Simulation summary

When the ligand transfer F* + AlCl(CH3)2 → CH3* + AlFCl(CH3), which hands CH3 to a top Mg atom (originally bonded to 5 F; already with 1 CH3 in place of as many F) on MgF2(110) slab (1.58 nm² cell) is calculated with r2SCAN+rVV10 (remark: the ligand ends on another atom), the C-Mg distance in the product between the atoms that were meant to bond is 3.57 Å.